Cs2V2Br5Cl (space group Amm2) by r²SCAN (remark: not the ground state) -> V/N 32.0 Å^3/atom
monoclinic Ca2N2S (space group C2/c, monoclinic) by SevenNet-l3i5 (machine-learned potential) -> bulk elastic modulus 62 GPa